DFT results

r²SCAN + transition-state theory predicts that H at an interstitial site in amorphous In-Ga oxide (In:Ga = 3:1 at. ratio) (180-atom sample no. 6) (remark: a learned potential made the glass; the activation energy is too high, to judge by measurements) has a log10 of the defect's diffusivity in cm²/s (charge +1, at 100 °C) of -16.0, a log10 of the defect's diffusivity in cm²/s (charge +1, at 200 °C) of -13.1, a log10 of the defect's diffusivity in cm²/s (charge +1, at 300 °C) of -11.2 and a log10 of the defect's diffusivity in cm²/s (charge +1, at 400 °C) of -9.9.

HISS + transition-state theory with r²SCAN prefactors gives H at an interstitial site in amorphous In-Ga oxide (In:Ga = 1:1 at. ratio) (180-atom sample no. 3) (remark: a learned potential made the glass; the activation energy is too high, to judge by measurements; the highest saddle's energy is only estimated) a log10 of the defect's diffusivity in cm²/s (charge +1, at 100 °C) of -19.5, a log10 of the defect's diffusivity in cm²/s (charge +1, at 200 °C) of -15.5, a log10 of the defect's diffusivity in cm²/s (charge +1, at 300 °C) of -12.9 and a log10 of the defect's diffusivity in cm²/s (charge +1, at 400 °C) of -11.1.

DD-PBE0 + transition-state theory with r²SCAN prefactors gives O-vacancy defect in a-In-Ga-Zn-O of metal composition In:Ga:Zn = 3:1:2 (atomic) (168-atom sample no. 4) (remark: a learned potential made the glass; not checked against measurements; corrected for the glass's own relaxation) a log10 of the defect's diffusivity in cm²/s (charge +2, at 100 °C) of -24.5, a log10 of the defect's diffusivity in cm²/s (charge +2, at 200 °C) of -19.4, a log10 of the defect's diffusivity in cm²/s (charge +2, at 300 °C) of -16.1 and a log10 of the defect's diffusivity in cm²/s (charge +2, at 400 °C) of -13.8.

HISS + transition-state theory with r²SCAN prefactors predicts that interstitial H in amorphous In-Ga-Zn oxide (In:Ga:Zn = 2:1:2) (mean over samples) (remark: a learned potential made the glass; the activation energy is too high, to judge by measurements) has a log10 of the defect's diffusivity in cm²/s (charge +1, at 100 °C) of -19.8, a log10 of the defect's diffusivity in cm²/s (charge +1, at 200 °C) of -15.8, a log10 of the defect's diffusivity in cm²/s (charge +1, at 300 °C) of -13.3 and a log10 of the defect's diffusivity in cm²/s (charge +1, at 400 °C) of -11.5.

DD-PBE0 + transition-state theory with r²SCAN prefactors predicts that O-vacancy defect in a-InGaZnO₄ cooled at 3 K ps⁻¹ (168-atom sample no. 1) (remark: a learned potential made the glass; not checked against measurements; the highest saddle's energy is only estimated) has a log10 of the defect's diffusivity in cm²/s (at 100 °C, Fermi level at the conduction band minimum, with trapping at charge 0) of -24.1, a log10 of the defect's diffusivity in cm²/s (at 200 °C, Fermi level at the conduction band minimum, with trapping at charge 0) of -18.7, a log10 of the defect's diffusivity in cm²/s (at 300 °C, Fermi level at the conduction band minimum, with trapping at charge 0) of -15.2 and a log10 of the defect's diffusivity in cm²/s (at 400 °C, Fermi level at the conduction band minimum, with trapping at charge 0) of -12.8.

r²SCAN + transition-state theory predicts that O-vacancy defect in a-In-Ga-Zn-O of metal composition In:Ga:Zn = 3:1:1 (atomic) (168-atom sample no. 3) (remark: a learned potential made the glass; not checked against measurements) has a log10 of the defect's diffusivity in cm²/s (charge +2, at 100 °C) of -19.0, a log10 of the defect's diffusivity in cm²/s (charge +2, at 200 °C) of -15.5, a log10 of the defect's diffusivity in cm²/s (charge +2, at 300 °C) of -13.3 and a log10 of the defect's diffusivity in cm²/s (charge +2, at 400 °C) of -11.7.

DD-PBE0 + transition-state theory with r²SCAN prefactors predicts that O-vacancy defect in a-In-Ga-Zn-O of metal composition In:Ga:Zn = 1:3:6 (atomic) (154-atom sample no. 8) (remark: a learned potential made the glass; not checked against measurements) has a log10 of the defect's diffusivity in cm²/s (at 100 °C, Fermi level at the conduction band minimum, with trapping at charge 0) of -28.8, a log10 of the defect's diffusivity in cm²/s (at 200 °C, Fermi level at the conduction band minimum, with trapping at charge 0) of -22.9, a log10 of the defect's diffusivity in cm²/s (at 300 °C, Fermi level at the conduction band minimum, with trapping at charge 0) of -19.1 and a log10 of the defect's diffusivity in cm²/s (at 400 °C, Fermi level at the conduction band minimum, with trapping at charge 0) of -16.4.

HSE06 (relaxed in HSE06) + transition-state theory with r²SCAN prefactors predicts that O-vacancy defect in an a-Ga-Zn-O film composition of Ga:Zn = 5:1 (atomic) (174-atom sample no. 4) (remark: a learned potential made the glass; not checked against measurements) has a log10 of the defect's diffusivity in cm²/s (at 100 °C, Fermi level at the conduction band minimum, with trapping at charge 0) of -38.5, a log10 of the defect's diffusivity in cm²/s (at 200 °C, Fermi level at the conduction band minimum, with trapping at charge 0) of -30.3, a log10 of the defect's diffusivity in cm²/s (at 300 °C, Fermi level at the conduction band minimum, with trapping at charge 0) of -24.9 and a log10 of the defect's diffusivity in cm²/s (at 400 °C, Fermi level at the conduction band minimum, with trapping at charge 0) of -21.2.

HSE06 + transition-state theory with r²SCAN prefactors predicts that an O vacancy in amorphous Ga2O3 (180-atom sample no. 8) (remark: a learned potential made the glass; not checked against measurements) has a log10 of the defect's diffusivity in cm²/s (charge +2, at 100 °C) of -20.0, a log10 of the defect's diffusivity in cm²/s (charge +2, at 200 °C) of -16.2, a log10 of the defect's diffusivity in cm²/s (charge +2, at 300 °C) of -13.8 and a log10 of the defect's diffusivity in cm²/s (charge +2, at 400 °C) of -12.1.

HISS + transition-state theory with r²SCAN prefactors gives H at an interstitial site in amorphous In-Ga oxide (In:Ga = 1:2 at. ratio) (180-atom sample no. 1) (remark: a learned potential made the glass; the activation energy is too high, to judge by measurements) a log10 of the defect's diffusivity in cm²/s (at 100 °C, Fermi level at the conduction band minimum, with trapping at charge -1) of -22.8, a log10 of the defect's diffusivity in cm²/s (at 200 °C, Fermi level at the conduction band minimum, with trapping at charge -1) of -18.2, a log10 of the defect's diffusivity in cm²/s (at 300 °C, Fermi level at the conduction band minimum, with trapping at charge -1) of -15.2 and a log10 of the defect's diffusivity in cm²/s (at 400 °C, Fermi level at the conduction band minimum, with trapping at charge -1) of -13.1.

HISS + transition-state theory with r²SCAN prefactors predicts that H at an interstitial site in amorphous In-Zn oxide (In:Zn = 1:1 at. ratio) (162-atom sample no. 6) (remark: a learned potential made the glass; the activation energy is too high, to judge by measurements; the highest saddle's energy is only estimated) has a log10 of the defect's diffusivity in cm²/s (charge +1, at 100 °C) of -17.0, a log10 of the defect's diffusivity in cm²/s (charge +1, at 200 °C) of -13.7, a log10 of the defect's diffusivity in cm²/s (charge +1, at 300 °C) of -11.6 and a log10 of the defect's diffusivity in cm²/s (charge +1, at 400 °C) of -10.1.

r²SCAN + transition-state theory gives an O vacancy in amorphous Ga-Zn oxide (Ga:Zn = 2:1) (168-atom sample no. 7) (remark: a learned potential made the glass; not checked against measurements; corrected for the glass's own relaxation) a log10 of the defect's diffusivity in cm²/s (at 100 °C, Fermi level at the conduction band minimum, with trapping at charge 0) of -23.0, a log10 of the defect's diffusivity in cm²/s (at 200 °C, Fermi level at the conduction band minimum, with trapping at charge 0) of -18.4, a log10 of the defect's diffusivity in cm²/s (at 300 °C, Fermi level at the conduction band minimum, with trapping at charge 0) of -15.5 and a log10 of the defect's diffusivity in cm²/s (at 400 °C, Fermi level at the conduction band minimum, with trapping at charge 0) of -13.4.

r²SCAN + transition-state theory predicts that H at an interstitial site in amorphous In-Zn oxide (In:Zn = 2:1 at. ratio) (168-atom sample no. 8) (remark: a learned potential made the glass; the activation energy is too high, to judge by measurements; corrected for the glass's own relaxation) has a log10 of the defect's diffusivity in cm²/s (charge +1, at 100 °C) of -17.8, a log10 of the defect's diffusivity in cm²/s (charge +1, at 200 °C) of -14.2, a log10 of the defect's diffusivity in cm²/s (charge +1, at 300 °C) of -11.9 and a log10 of the defect's diffusivity in cm²/s (charge +1, at 400 °C) of -10.3.

HSE06 + transition-state theory with r²SCAN prefactors gives an O vacancy in amorphous In-Ga-Zn oxide (In:Ga:Zn = 1:1:2) (162-atom sample no. 7) (remark: a learned potential made the glass; not checked against measurements; corrected for the glass's own relaxation) a log10 of the defect's diffusivity in cm²/s (charge +2, at 100 °C) of -21.2, a log10 of the defect's diffusivity in cm²/s (charge +2, at 200 °C) of -16.9, a log10 of the defect's diffusivity in cm²/s (charge +2, at 300 °C) of -14.2 and a log10 of the defect's diffusivity in cm²/s (charge +2, at 400 °C) of -12.4.

HSE06 (relaxed in HSE06) + transition-state theory with r²SCAN prefactors predicts that H interstitial in 1:2:1 (In:Ga:Zn) amorphous In-Ga-Zn oxide (171-atom sample no. 8) (remark: a learned potential made the glass; the activation energy is too high, to judge by measurements) has a log10 of the defect's diffusivity in cm²/s (at 100 °C, Fermi level at the conduction band minimum, with trapping at charge -1) of -23.3, a log10 of the defect's diffusivity in cm²/s (at 200 °C, Fermi level at the conduction band minimum, with trapping at charge -1) of -18.6, a log10 of the defect's diffusivity in cm²/s (at 300 °C, Fermi level at the conduction band minimum, with trapping at charge -1) of -15.5 and a log10 of the defect's diffusivity in cm²/s (at 400 °C, Fermi level at the conduction band minimum, with trapping at charge -1) of -13.3.

r²SCAN + transition-state theory predicts that an O vacancy in amorphous In-Zn oxide (In:Zn = 1:2) (156-atom sample no. 6) (remark: a learned potential made the glass; not checked against measurements) has a log10 of the defect's diffusivity in cm²/s (at 400 °C, Fermi level at the conduction band minimum, with trapping at charge 0) of -10.3.